Formula; Space group; System; Theory; Remark; Result
cesium iridium fluoride Cs₂IrF₆; P3̄m1; -; r²SCAN; -; "average vibrational frequency of the cesium atoms 63 cm⁻¹; average vibrational frequency of the iridium atoms 180 cm⁻¹; average vibrational frequency of the fluorine atoms 273 cm⁻¹"
ordered Mg₀.₂Cd₀.₈S; R3m; temp. 300 K; r2SCAN+rVV10; -; "wavenumber below which modes carry 50% of the heat in a polycrystal with 100 nm grains 53 cm⁻¹; wavenumber below which modes carry 90% of the heat in a polycrystal with 100 nm grains 141 cm⁻¹"
Cs₃BP₂; C2/c; -; r2SCAN+rVV10; -; "averaged Cs self-IFC 28 N/m; averaged B self-IFC 291 N/m; averaged P self-IFC 161 N/m"
Sr5Te4Se; I4/mmm; at 300 K; r2SCAN+rVV10; -; "intragranular κ_lat along the a axis (grain size 100 nm) 5.0 W/mK; lattice contribution to the thermal conductivity along b within one grain of size 100 nm 5.0 W/mK; κ_L ∥ c (within one 100 nm grain) 2.9 W/mK"
D022 NbPd₃; I4/mmm; temp. 600 K; r²SCAN; -; "percentage ratio of third-order to harmonic forces under classical thermal sampling 22; percent of heat-carrying phonon scattering due to four-phonon processes 24; coherence contribution to lattice thermal conductivity in percent 4"
Ba(XeF2)5(AsF6)2; Fmmm; -; r²SCAN; -; "largest phonon frequency in the Brillouin zone 718 cm⁻¹; frequency of the highest longitudinal optical (LO) mode at the Γ point 718 cm⁻¹"
Ba2TeO5; C2/c; holes; HSE06+SOC; The holes are so heavy that they may hop rather than move in bands, which the calculation assumes; "Seebeck coefficient at 300 K and a carrier concentration of 1e+18 cm⁻³ 752 uV/K; Seebeck coefficient at 300 K and a carrier concentration of 1e+19 cm⁻³ 554 uV/K; Seebeck coefficient at 300 K and a carrier concentration of 1e+20 cm⁻³ 358 uV/K; Seebeck coefficient at 300 K and a carrier concentration of 1e+21 cm⁻³ 177 uV/K"
rubidium lithium oxide RbLiO; Pnma; -; r²SCAN; -; "closest Li–O contact distance 1.88 Å; closest Rb–O contact distance 2.88 Å"
stillwellite-type PbBPO₅; -; hole carriers; r2SCAN+SOC; -; "Seebeck coefficient at 600 K and a carrier concentration of 1e+18 cm⁻³ 737 uV/K; Seebeck coefficient at 600 K and a carrier concentration of 1e+19 cm⁻³ 538 uV/K; Seebeck coefficient at 600 K and a carrier concentration of 1e+20 cm⁻³ 339 uV/K; Seebeck coefficient at 600 K and a carrier concentration of 1e+21 cm⁻³ 136 uV/K"
potassium scandium sulfide KScS₂; R3̄m; -; r²SCAN; -; enthalpy of formation -2.03 eV per atom
RhTeCl; C2/m; -; r2SCAN and r2SCAN+rVV10; -; "ε_inf 9.90; vibrational part of the static dielectric constant 3.36; optical index n 3.15; linear birefringence 0.751; reflectivity below the band gap 0.268; electronic part of the polarisability (α_el) 12.5 Å³ per formula unit"
Sb2OSeS; C2/m; electrons; HSE06+SOC; -; "Seebeck coefficient at 900 K and a carrier concentration of 1e+18 cm⁻³ -619 uV/K; Seebeck coefficient at 900 K and a carrier concentration of 1e+19 cm⁻³ -421 uV/K; Seebeck coefficient at 900 K and a carrier concentration of 1e+20 cm⁻³ -227 uV/K; Seebeck coefficient at 900 K and a carrier concentration of 1e+21 cm⁻³ -58 uV/K"
Ca2Pb; Pnma; -; r²SCAN; -; "averaged Ca self-IFC 53 N/m; averaged Pb self-IFC 66 N/m"
ordered MgTe₀.₇₅S₀.₂₅; Pmm2; -; r2SCAN+rVV10 and r2SCAN; signs depend on the cell's orientation; "piezoelectric matrix element d15 (strain-charge form) 8.6 pC/N; piezoelectric matrix element d24 (strain-charge form) -8.9 pC/N; piezoelectric matrix element d31 (strain-charge form) 4.4 pC/N; piezoelectric matrix element d32 (strain-charge form) -4.0 pC/N; piezoelectric matrix element d33 (strain-charge form) -0.5 pC/N"
barium zinc tungsten oxide Ba₂ZnWO₆; Fm3̄m; -; r²SCAN; -; "Fröhlich coupling constant α_h 3.0; Fröhlich coupling constant α_e 3.6"
Ni₂InSbO₆; R3; -; r2SCAN+U; -; "average vibrational frequency of the nickel atoms 228 cm⁻¹; average vibrational frequency of the indium atoms 174 cm⁻¹; average vibrational frequency of the antimony atoms 238 cm⁻¹; average vibrational frequency of the oxygen atoms 460 cm⁻¹"
ZnGa2O4; Imma; electrons; HSE06+SOC; -; "Seebeck coefficient at 600 K and a carrier concentration of 1e+18 cm⁻³ -413 uV/K; Seebeck coefficient at 600 K and a carrier concentration of 1e+19 cm⁻³ -222 uV/K; Seebeck coefficient at 600 K and a carrier concentration of 1e+20 cm⁻³ -74 uV/K"
SrCaNF; R3m; -; r²SCAN; -; "centre wavenumber of the strongest Raman band 281 cm⁻¹; area percentage of the strongest Raman peak 77; absolute Raman scattering efficiency of the strongest line 810 ×10⁻⁹ per cm per sr; Raman efficiency summed over all modes 1100 ×10⁻⁹ per cm per sr; isotropic average of the electronic dielectric tensor 4.15"
BaGa2SiSe6; P1; -; r2SCAN+rVV10 and r2SCAN; signs depend on the cell's orientation; "piezoelectric matrix element d31 (strain-charge form) 1.3 pC/N; piezoelectric matrix element d32 (strain-charge form) 0.7 pC/N; piezoelectric matrix element d33 (strain-charge form) -7.1 pC/N; piezoelectric matrix element d34 (strain-charge form) -13.5 pC/N; piezoelectric matrix element d35 (strain-charge form) 6.0 pC/N; piezoelectric matrix element d36 (strain-charge form) -5.2 pC/N"
molybdenum arsenide Mo₅As₄; I4/m; -; r²SCAN; -; "averaged Mo self-IFC 228 N/m; averaged As self-IFC 202 N/m"
Y₂CSe; R3̄m; temp. 300 K; r²SCAN; -; "phonon thermal conductivity 9.6 W/mK; isotopically pure κ_ph 10 W/mK; lattice thermal conductivity of a polycrystal with 100 nm grains 6.9 W/mK; lattice thermal diffusivity 5.2 mm²/s; C_V/V 1.84 MJ/(m³ K); heat-capacity-weighted anharmonic phonon linewidth as a percentage of frequency 1.6"
Tl₂GeS₃; P1̄; CB electrons; HSE06+SOC; -; "Seebeck coefficient at 300 K and a carrier concentration of 1e+18 cm⁻³ -483 uV/K; Seebeck coefficient at 300 K and a carrier concentration of 1e+19 cm⁻³ -291 uV/K; Seebeck coefficient at 300 K and a carrier concentration of 1e+20 cm⁻³ -142 uV/K; Seebeck coefficient at 300 K and a carrier concentration of 1e+21 cm⁻³ -62 uV/K"
Cd2BeO3; Cmc21; -; r2SCAN+SOC; The undoped crystal's own electrons and holes change the coefficient by 10 μV/K or more up to 10¹⁸ per cm³ at 900 K, and the second set's often at heavier doping and lower temperature too. Those values hang on the gap, and on giving electrons and holes the same relaxation time. r2SCAN usually makes a gap too narrow. HSE06 gives these bands a gap of 2.15 eV; "relaxation-time-normalized electrical conductivity of the undoped crystal parallel to the a axis at 900 K 0.0074 ×10¹⁸ per Ω m s; b-axis electrical conductivity per relaxation time σ/τ of the undoped material at 900 K 0.0079 ×10¹⁸ per Ω m s; undoped electrical conductivity over relaxation time along the c axis at 900 K 0.0080 ×10¹⁸ per Ω m s"
rhodium palladium germanide RhPdGe₂; Pmc2₁; -; r²SCAN; -; bulk resistivity at room temperature 45.0 μΩ-cm